Calculated properties

With HSE06, we obtain for stannite Cu2HgSiTe4(001) (I-42m) (a half-occupied layer of Cu termination above 2 Te, from the bulk band edges) an electron affinity χ of 4.02 eV. Calculations on Sr2SeS(100) (P4/mmm) (a half-occupied layer of SrS termination above SrSe, from the bulk band edges) with r2SCAN+rVV10 yield an electron affinity χ of 1.96 eV.